Simulation summary

diamond cubic Si, pair made of tin at a substitutional site and interstitial carbon (Sn_Si–C_i), charge -1, spin 1/2, about Cs symmetry, nucleus: Si with 4 Si at 2.35 to 2.36 Å, 4.17 Å from the atom with the most spin / DD-PBE0 on HSE06 geometries (remark: probably depends on the cell's size) / integrated spin magnetization in the atom's Voronoi volume: 0.003 electrons
monoclinic HfO2 [P21/c], S on O's site, charge -1, spin 1/2, on the O site with 3 Hf at a mean 2.08 Å, about C1 symmetry, nucleus: Hf with 7 O at 2.05 to 2.24 Å, 3.49 Å from the atom with the most spin / PBEsol on HSE06 geometries / integrated spin magnetization in the atom's Voronoi volume: 0.018 electrons
4H-SiC [P63mc], Si on C's site, 4H polytype, charge +1, spin 1/2, on the quasi-cubic site of C, about C1 symmetry, nucleus: Si with 3 C at 1.85 to 1.87 Å and 1 Si at 2.22 Å, 2.22 Å from the atom with the most spin / PBEsol on HSE06 geometries / integrated spin magnetization in the atom's Voronoi volume: 0.081 electrons